DFT results

formula & space group & system & functional & remark & result \\
\hline
the aqueous cleavage of the Si-N bond of Si(OH)3-NH2 (a cluster model of silicon nitride) by HCl & - & 3 further explicit waters, etchant at 1 mol/L, its parts already together, associative path & PBE0-D3(BJ)/SMD//B3LYP-D4 & this method missed its lab check; ωB97M-V's Si-N barriers are far below those from measured etch rates & activation free energy at 25 °C (largest rise from the reactants or any earlier minimum) 55.8 kJ mol⁻¹; log10 of the pseudo-first-order Eyring rate constant per bond in s⁻¹ at 25 °C and 1 mol/L preassociated etchant 3.0 \\
nickel disilicide & Fm-3m & free-standing wire, 1.97 nm across and running along [110],, 89 atoms per repeat, as Ni30Si59, 300 K, current along the wire & DFT-r2SCAN & not checked against measurements; the k-mesh may miscount a channel & ballistic conductance G with a rigid -0.2 eV shift of the Fermi level 17.9 G₀; ballistic conductance G with a rigid -0.1 eV shift of the Fermi level 20.1 G₀; ballistic conductance G with a rigid +0.1 eV shift of the Fermi level 19.4 G₀; ballistic conductance G with a rigid +0.2 eV shift of the Fermi level 19.2 G₀ \\